* Ca in place of Al at the 180° domain wall on (10-10) in wurtzite AlN, the zigzag inversion boundary IDB*, charge -1, one defect per 93 Å² of wall: PBEsol on r²SCAN+rVV10 geometries (remark: not checked against measurements; uncorrected for its images' field, which can attract the wall) binding energy to the wall (positive if they attract) 0.147 eV, size of its energy difference between the two domains 0.000 eV
* two H trapped at one O vacancy in amorphous In–Ga–Zn–O with an In:Ga:Zn cation ratio of 3:1:1, averaged across sites: HSE06 (relaxed in HSE06) (remark: a learned potential made the glass; not checked against measurements) reaction energy per H of filling the vacancy from H2 gas (negative if favourable) (charge 0 when empty and 0 when filled, Fermi level at the conduction band minimum) 0.24 eV